First-principles data

Q: What does r²SCAN+rVV10//rev-vdW-DF2 give for the elementary step *SiI3OC(CH3)(CHC(CH3)(O)) → *acac + *SiI3 over RuSi(110) (CsCl-type, Ru/Si-terminated) (acac: acetylacetonate) (remark: not checked against measurements; a lower, chelated state may have been missed)?
A: The energy of reaction with all species adsorbed separately is -1.16 eV.

Task: estimate the HSE06 on r²SCAN geometries result for an O atom (bonded to 2 In and 2 Zn; 3.44 Å from the defect) at interstitial H (charge -1; as a hydroxyl; nearest metals Zn at 2.3 Å, Ga at 2.4 Å, Zn at 2.7 Å, In at 2.8 Å and Ga at 2.8 Å) in a-InGaZnO (In:Ga:Zn = 3:1:2) (remark: such values missed their lab check; a learned potential made the glass; it may ionize in a larger cell; metals trap two of the electrons, and in HSE06 such forms are almost never as stable as charge +1; includes a lasting rearrangement of the glass).
Answer: ¹⁷O NMR quadrupolar coupling parameter C_Q -2.23 MHz

Task: estimate the r²SCAN result for a Ga atom (bonded to 4 O; 3.09 Å from the defect) at interstitial H (charge -1; as a hydroxyl; nearest metals Zn at 2.5 Å, In at 2.7 Å, Ga at 2.9 Å, In at 3.0 Å and In at 3.0 Å) in a-InGaZnO4 (cooling rate 270 K/ps) (remark: such values missed their lab check; a learned potential made the glass; it may ionize in a larger cell; metals trap two of the electrons, and in HSE06 such forms are almost never as stable as charge +1).
Answer: ⁷¹Ga quadrupole coupling constant (C_Q) -18.4 MHz and EFG asymmetry parameter η 0.76

Task: estimate the r²SCAN result for an O atom (bonded to 2 In, 1 Ga and 1 Zn; 2.91 Å from the defect) at interstitial H (charge +1; as a hydroxyl; nearest metals Ga at 2.4 Å, In at 2.6 Å, In at 2.6 Å, In at 2.9 Å and Ga at 3.2 Å) in amorphous In-Ga-Zn oxide (In:Ga:Zn = 4:1:1) (remark: such values missed their lab check; a learned potential made the glass; the sign means little, as η is near 1).
Answer: ¹⁷O NMR quadrupolar coupling parameter C_Q -4.30 MHz and EFG asymmetry parameter η 0.94

Task: estimate the RPBE//rev-vdW-DF2 result for the reaction Si(CH3)2(OH)* → Si(CH3)(OH)* + CH3* on Ru(0001) (remark: not checked against measurements).
Answer: energy of reaction with all species adsorbed separately -0.28 eV

Q: What does RPBE//rev-vdW-DF2 give for dissociation of adsorbed SiI2OH into SiIOH* and I* on Si-terminated t-WSi2(112) (tetragonal) (remark: not checked against measurements)?
A: The energy of reaction with all species adsorbed separately is -0.48 eV.

Task: estimate the optB88-vdW//r²SCAN+rVV10 result for the reaction Si(OH)(OtBu)3 → Si(OtBu)3* + OH* (Si(OH)(OtBu)3 = tris(tert-butoxy)(hydroxy)silane) on bare molybdenum(110) (1.12 nm² surface unit cell) (remark: not checked against measurements).
Answer: ΔE_rxn (separated reactants → adsorbed products, surface annealed) -2.53 eV

Task: estimate the RPBE//rev-vdW-DF2 result for the elementary step CHOH* → HCO* + H* at the Al/Ni-terminated (110) surface of NiAl.
Answer: intrinsic activation energy of the surface step, from the adsorbed reactant 0.67 eV

Q: What does scalar-relativistic Hartree-Fock give for an isolated neutral He–Mo atom pair (lowest-energy state found, separate α and β spatial orbitals) (remark: unlike r2SCAN's)?
A: The net number of unpaired electrons at 0.45 Å is 4, the net number of unpaired electrons at 0.5 Å is 4, the net number of unpaired electrons at 0.6 Å is 4, the net number of unpaired electrons at 0.7 Å is 4, the net number of unpaired electrons at 0.8 Å is 4 and the net number of unpaired electrons at 1.3 Å is 6.

Q: What does r²SCAN give for a near-interface Si_C defect in SiO2/4H-SiC(11-20) (3.7 Å into the 4H-SiC from interface 2, at a site bonded to 4 Si, Fermi level at the VBM of 4H-SiC, against Si and graphite) (remark: one site in one model; not checked against measurements)?
A: The E_f (q = 0) is 4.05 eV.

Task: estimate the r²SCAN ΔSCF on r²SCAN+rVV10 geometries result for a Hf atom (in H2HfI2N; bonded to N and 2 I, and to 2 O of the surface) of the adsorbed product of the step O-HfI3* + NH3 → O-HfI2(NH2)* + HI (earlier: HfI4 binds at O-H and loses I as HI) on α-cristobalite SiO2(101) with 4.9 Q³ silanols/nm² (surface coverage 0.61 nm⁻²) (remark: its lab check passed, but had no case like this; its calibration, in a metal, may not carry over; the product may have lower forms; less sure for a transition metal in a compound).
Answer: Hf 4f7/2 core-level binding energy (CLBE, from the surface's pre-adsorption vacuum level, aligned to one measured peak) 22.71 eV

Task: estimate the LAK on r²SCAN geometries result for a Zn atom (bonded to 4 O; to 5 O without the defect; 3.51 Å from the defect) at an O vacancy (charge +2; the missing O was bonded to 1 In, 1 Ga and 1 Zn; nearest metals In at 2.3 Å, Zn at 2.5 Å, Ga at 2.7 Å, In at 3.4 Å and In at 3.5 Å) in a-InGaZnO (In:Ga:Zn = 1:1:4) (remark: such values missed their lab check; a learned potential made the glass).
Answer: ⁶⁷Zn quadrupole coupling constant (C_Q) 10.0 MHz

Task: estimate the DFT-LDA result for wurtzite GaN with In on 8.33% of the cation sites (stress-free, one quasi-random Ga44In4N48 cell) (remark: the same calculation in r2SCAN+rVV10 missed its lab check).
Answer: ion-clamped dielectric constant perpendicular to c 5.84 and ε∞ parallel to c 6.02

Task: estimate the r²SCAN result for a Zn atom (bonded to 4 O; 3.84 Å from the defect) at interstitial H (charge -1; as H on metal; nearest metals In at 1.9 Å, In at 1.9 Å, Ga at 2.8 Å, Ga at 2.9 Å and In at 3.2 Å) in amorphous In-Ga-Zn oxide (In:Ga:Zn = 4:2:3) (remark: such values missed their lab check; a learned potential made the glass; usually not the lowest form at this charge).
Answer: ⁶⁷Zn quadrupole coupling constant (C_Q) 22.2 MHz and EFG asymmetry parameter η 0.89

Task: estimate the transition-state theory on rev-vdW-DF2//r²SCAN+rVV10 result for the reaction SiMe3(NHSiMe3) → C6H18NSi2* + H* (by C-H scission, with the H going to the surface's N; SiMe3(NHSiMe3) = hexamethyldisilazane) on bare TiN(100) (1.16 nm² cell, gas at 10 Pa) (remark: this method missed its lab check on sticking probabilities; the product can fall back, so it assumes a further step that takes 1 s; with estimated vibrations).
Answer: log10 of the net rate per site in s⁻¹ at 150 °C, ignoring competing reactions -15.4, log10 of the net rate per site in s⁻¹ at 250 °C, ignoring competing reactions -15.1, log10 of the net rate per site in s⁻¹ at 350 °C, ignoring competing reactions -14.8 and log10 of the net rate per site in s⁻¹ at 450 °C, ignoring competing reactions -14.6

Task: estimate the HSE06 + Boltzmann transport with a constant mean free path result for the Hf-Cu-Ga compound HfCuGa (P63/mmc) (r2SCAN-optimized geometry) (remark: the same calculation in r2SCAN missed its lab check; the lattice has imaginary phonons at 295 K in one or more functionals).
Answer: apparent Hall density at T = 295 K based on the magnitude of the average RH 2.72 ×10²² cm⁻³ and Hall mobility per nanometre of carrier mean free path (T = 295 K) 2.01 cm2/V·s

Task: estimate the PBEsol on HSE06 geometries result for an iron dopant on a silicon site (Fe_Si) in beta-Si3N4 (charge -1, spin 5/2, about Cs symmetry, nucleus: Si with 4 N at 1.68 to 1.75 Å, 3.01 Å from the atom with the most spin, mean of 3 alike).
Answer: net unpaired spin inside the atomic Voronoi polyhedron 0.021 electrons

Q: What does ωB97M-V/SMD//B3LYP-D4 give for the acid-hydrolytic rupture of the Si–N linkage of Si(NHSiH3)2(OH)-NHSiH3 (a molecular model of silicon nitride) by H3O⁺ in aqueous media (associative pathway, 3 additional explicit waters, etchant concentration 1 mol/L) (remark: this method missed its lab check)?
A: The electronic energy change on forming the reactant complex from the isolated reactants is -47.2 kJ mol⁻¹, the electronic energy of TS1 (Si–O bond formation) relative to the isolated reactants is -30.0 kJ mol⁻¹, the ΔE_elec of the intermediate (adduct) vs. separated reactants is -48.8 kJ mol⁻¹, the electronic energy of TS2 (Si-N bond cleavage) relative to the separated reactants is -27.7 kJ mol⁻¹ and the electronic energy of the post-reaction complex with respect to the separated reactants is -99.2 kJ mol⁻¹.

Task: estimate the r²SCAN with semicore states result for an O atom (bonded to 3 In and 1 Zn at 1.98 to 2.17 Å) in amorphous In-Ga-Zn oxide (In:Ga:Zn = 5:1:3) (defect-free, quenched sample 4) (remark: such values missed their lab check; a learned potential made the glass).
Answer: ¹⁷O NMR quadrupolar coupling parameter C_Q 1.73 MHz

Task: estimate the ωB97M-V//ωB97X-D3(BJ) result for the gas-phase dissociation MoCp2Br⁻ → MoCpBr⁻ + Cp (remark: not checked against measurements).
Answer: D(0 K) 3.80 eV

Q: What does r²SCAN give for orthorhombic Pca2_1 HfO2 with Y and Sc on 3.12% and 3.12% of the cation sites and compensating V_O on 1.56% of the O sites (mechanically free, single SQS configuration Hf30YScO63, uniform polarization flip, spacer layers turn polar and polar layers turn into spacers) (remark: the same calculation in r2SCAN+rVV10 missed its lab check; another path to the same state is lower; real films switch at far lower fields)?
A: The forward intrinsic coercive field (maximum-slope estimate from the switching path) is 16.9 MV/cm and the intrinsic Ec from the steepest slope of the path (backward) is 12.0 MV/cm.

Task: estimate the rev-vdW-DF2//r²SCAN+rVV10 result for the reaction [C2H5O]* + Mo(NtBu)2(NMe2)2 → NMe2* + [C2H5O]Mo(NtBu)2(NMe2) (Mo(NtBu)2(NMe2)2 = bis(tert-butylimido)bis(dimethylamido)molybdenum) at a full inhibitor layer of ethanol (bound by EtOH + OH* → C2H5O* + H2O; 5.4 per nm²), less one molecule per cell, on amorphous Al2O3 with 7.2 OH per nm² (1.11 nm² cell) (remark: not checked against measurements; crowded by its periodic images; from a constrained structure, not a true saddle; one patch of a glass that a learned potential made; the constraint may raise the top; the slab has a lower form).
Answer: activation barrier from the adsorbed state 1.92 eV

Q: What does r²SCAN+rVV10 give for a 4-atom Mn cluster on monolayer MoS2 (unreacted with the surface) (remark: this method missed its lab check; rests on an intact structure that is metastable against reacting with the surface; its magnetic state differs between methods)?
A: The energy of the heaped or upright form less the flat-lying form is -0.22 eV.

Q: What does a collision-limit estimate on CCSD(T)//PBE0-D3(BJ) give for the gas-phase reaction [Ga(SiH3)3]2 → 2 Ga(SiH3)3 (remark: not checked against measurements; at the collision or kT/h limit)?
A: The maximum possible log10 k∞ at 400 °C, k∞ in s⁻¹ is 13.1.